Simulation summary

compound  method  remark  result
Nb(110)–rock salt-type MgO(110) interface  r²SCAN+rVV10  this method failed a lab check: a work of adhesion's change between two substrates  reversible work per unit area to separate the interface into two free surfaces 2.17 J m-2; work of adhesion (lesser of the work of separation and twice the metal surface energy) 2.17 J m-2; θc 97.2 deg
Mo(110)–Ta-terminated TaN(0001) (tungsten carbide type) interface  r²SCAN+rVV10  -  reversible work per unit area to separate the interface into two free surfaces 6.42 J m-2; work of adhesion (lesser of the work of separation and twice the metal surface energy) 6.42 J m-2; θc 25.1 deg; film–substrate separation 2.38 angstrom